Simulation summary

Al2PAs (space group P-4m2, tetragonal); SevenNet-l3i5 (machine-learned potential); max. Γ phonon freq. (computed cell): 400.1 1/cm
GaAl3PSb3 (space group Cm), (010) surface, 6.3 Å film; PW91; ionisation energy: 4.87 eV